[PBEsol] Cs2Ga2BrCl5 (P1): longest Cs–neighbour distance in the first coordination sphere = 3.840 Å
[HSE06] Cs3RbAs4H4 (P1): longest Cs–neighbour distance in the first coordination sphere = 3.137 Å
[r2SCAN] Cs3RbLi2P2 (Pm), +1.5% uniaxial strain along [100]: longest Cs–neighbour distance in the first coordination sphere = 4.499 Å, average transverse strain = -0.595 %
[r2SCAN] Cs2H2FCl3 (Fmm2), -2.4% uniaxial strain along [100]: longest Cs–neighbour distance in the first coordination sphere = 3.529 Å, average transverse strain = 0.652 %